According to r²SCAN+U, LiMoO$_{2}$ (space group I4$_{1}$/amd) has an average volume per atom of 9.9 Å3/atom.